First-principles data

4H-carborundum, Zn interstitial, 4H, neutral charge state
functional: PBEsol
remark: from a small supercell, whose images affect the defect strongly
distance from Zn to Si (the nearest Si): 2.10 Å
stretching force constant between Zn and Si (the nearest Si): 15.9 eV/Å²
distance from Zn to Si (the 2nd nearest Si): 2.26 Å
stretching force constant between Zn and Si (the 2nd nearest Si): 9.5 eV/Å²